## rhombohedral HfZr2N3 (space group R-3m)
phonons alone in PBEsol, at 300 K results
electron mean free path λ (300 K): 5.1 nm

## β-LuAlB4
r²SCAN+rVV10 results
calculated energy gap: 0.00 eV

## rhombohedral scandium oxyiodide (space group R-3m)
optB86b-vdW results
E_form: -2.61 eV atom⁻¹

## SbOCl (space group P21/c)
r²SCAN+rVV10 results
calculated energy gap: 2.99 eV